Zr2CO (P4/mmm) / PBEsol / mean density of states in a window of roughly ±0.2 eV centred on EF: 0.358 states/eV per atom / ⟨vF⟩: 7.505 10⁵ m/s
(110) TaReS2Te2 surface (Imm2), 5.1 Å thick film / r2SCAN / electron affinity (EA): 4.87 eV
vacancy-ordered double perovskite Rb2TeCl6 (Fm-3m), (111) surface, 18.3 Å film / PBE / electron affinity (EA): 3.55 eV
(110) Hf6C5 surface (C2/m), 14.0 Å thick film / PBEsol / mean density of states in a window of roughly ±0.2 eV centred on EF: 0.359 states/eV per atom
(110) cubic indium nitride surface, 10.6 Å thick film / LDA (VWN) / calculated band gap: 0.42 eV; vs lab value: bulk InN (zincblende, F-43m): band gap = 0.61 eV (direct)
InGaB2N4 (Pm) / PBE / CBM effective mass: 0.35 mₑ
HgZn2Sn3P6 (P-4m2), In_Sn center (site 2 of 2), 1 out of 6 / PBE / calculated E_LUMO − E_HOMO: 0.000 eV
PdAg2, slab cut parallel to the (001) plane, thickness ≈ 9 Å, indexed as {110} in the underlying cubic cell, Li substituted for the outermost Ag / RPBE / electronic DOS g(EF): 0.250 states/eV per atom